Simulation summary

Within ωB97M-V//ωB97X-D3(BJ), the gas-phase ligand-exchange reaction TaF5 + SiH2Cl2 → TaClF4 + SiH2ClF is found to have an Eckart tunnelling factor κ at 100 °C for the highest TS of 1, an Eckart tunnelling factor κ at 200 °C for the highest TS of 1, an Eckart tunnelling factor κ at 300 °C for the highest TS of 1 and an Eckart tunnelling factor κ at 400 °C for the highest TS of 1. the F⁻ + HfFCl2⁺ ion-pair channel of gas-phase HfF2Cl2 under electron impact was studied in r²SCAN-D4//ωB97X-D3(BJ) (remark: not checked against measurements), where its 0 K thermochemical threshold energy equals 11.46 eV. Within HSE06 ΔSCF on r²SCAN+rVV10 geometries, an F atom (bonded to Si of the surface; the higher in binding energy of 2 such) of reacted F2 (split into 2 × F (on Si)) on amorphous Si3N4 with 4.3 NH2 and 4.3 NH per nm² (coverage 0.86 per nm²) (remark: its lab check passed, but had no case like this; one small patch, and a learned potential made the glass; the surface is metastable, as it has a lower form; other products may be lower) is found to have a binding energy Eb of the fluorine 1s level with respect to the vacuum level of the surface without adsorbates (calibrated to one measured line) of 689.95 eV. An In atom (with a share of the trapped electrons; neighbours O at 2.06, 2.08 and 2.15 Å; nearest metal In at 2.77 Å; 2.06 Å from the defect) at an O vacancy holding one H (charge -1; as H on metal; the missing O was bonded to 2 In and 1 Zn; nearest metals In at 2.1 Å, In at 2.1 Å, Zn at 2.2 Å, Zn at 2.7 Å and Zn at 3.6 Å) in underdense amorphous InGaZnO4 of density 4.75 g/cm³ was studied in LAK on r²SCAN geometries (remark: such values missed their lab check, which had only other elements; a learned potential made the glass; metals trap two of the electrons, and in HSE06 such forms are almost never as stable as charge +1), where its C_Q(¹¹⁵In) equals -248 MHz and its asymmetry parameter η of the electric field gradient tensor equals 0.41. the reaction MoI2* → MoI* + I* on Si-terminated tetragonal MoSi2(112) was studied in harmonic transition-state theory on RPBE//rev-vdW-DF2, where its log10 of the rate constant of the forward reaction in s⁻¹ at 200 °C equals 9.0, its log10 of the rate constant of the forward reaction in s⁻¹ at 300 °C equals 9.6, its log10 of the rate constant of the forward reaction in s⁻¹ at 400 °C equals 10.0 and its base-10 logarithm of the per-site reverse rate constant in s⁻¹ at 300 °C and unit coverages equals 9.2. the reaction CH2C(CH2)NC(CH3)NC(CH2)CH2* → CH2C(CH)NC(CH3)NC(CH2)CH2* + H* on Ni-terminated δ-Ni2Si(100) (axes b < a < c) was studied in rev-vdW-DF2, where its stretched C-H bond length in the TS geometry (bond breaking) equals 1.93 Å, its ν‡ (magnitude of the imaginary frequency, fixed slab) equals 451 cm-1, its net adsorbate charge at the transition state from Bader analysis equals -1.41 e and its change in forward activation energy on including zero-point energy equals -0.15 eV. Within ωB97M-V without VV10//ωB97X-D3(BJ), gaseous SiCl2(NH2)2 (name: diaminodichlorosilane) (remark: not checked against measurements) is found to have a rotationally averaged electronic polarisability in the static limit of 10.2 Å³. An O atom (bonded to 4 In at 2.05 to 2.34 Å) in In2O3 in the amorphous state (quenched sample no. 1, free of defects) was studied in r²SCAN with semicore states (remark: such values missed their lab check; a learned potential made the glass; the sign means little, as η is near 1), where its C_Q (e²qQ/h) of ¹⁷O equals -3.17 MHz. Within transition-state theory on r²SCAN+rVV10, the reaction O-[C2H6ClSi]* + Ru(EtCp)2 → O-Ru(EtCp)* + [C2H6ClSi]EtCp (Ru(EtCp)2 = bis(ethylcyclopentadienyl)ruthenium) at a full inhibitor layer of dichlorodimethylsilane (bound by SiMe2Cl2 + H* → SiC2H6Cl* + HCl; 2.8 per nm²) on amorphous SiO2 with 4.1 OH per nm² (1.45 nm² cell, gas at 10 Pa) (remark: not checked against measurements; from a constrained structure, not a true saddle; one patch of a glass that a learned potential made; the final products' energy is unknown; the slab has a lower form; with estimated vibrations) is found to have a log10 of net reaction events per site per second at 150 °C, disregarding competing reactions of -56.8, a log10 of net reaction events per site per second at 250 °C, disregarding competing reactions of -46.6 and a log10 of net reaction events per site per second at 350 °C, disregarding competing reactions of -39.6. An O atom (bonded to 2 Ga and 1 Zn; 3.92 Å from the defect) at interstitial H (charge +1; as a hydroxyl; nearest metals Ga at 2.4 Å, Ga at 2.4 Å, Ga at 2.7 Å, Ga at 2.8 Å and Ga at 3.2 Å) in amorphous In-Ga-Zn oxide (In:Ga:Zn = 1:2:1) was studied in r²SCAN (remark: such values missed their lab check; a learned potential made the glass; includes a lasting rearrangement of the glass), where its C_Q (e²qQ/h) of ¹⁷O equals 5.98 MHz and its asymmetry parameter η of the electric field gradient tensor equals 0.70. Within RPBE//r²SCAN+rVV10, the reaction Hf* + 4 F* + CO(g) → Hf vacancy + HfF4(CO)(g) at a top Hf atom (originally bonded to 5 F and 1 O) on amorphous HfO2 with 6.7 F per nm² (1.19 nm² cell) (remark: not checked against measurements; one patch of a glass that a learned potential made; the surface is metastable, as it has a lower form) is found to have a net reaction energy per atom removed of 1.40 eV. An O atom (neighbours Ga at 1.85 Å (which has 4 O), In at 2.10 Å (5 O), In at 2.19 Å (6 O)) in amorphous phase of In-Ga-Zn-O with 3:1:1 cation stoichiometry (quenched sample no. 2, free of defects) was studied in HSE06 ΔSCF on r²SCAN geometries (remark: not checked against measurements; a learned potential made the glass), where its O 1s BE shift vs. mean O BE of the defect-free film equals 0.33 eV.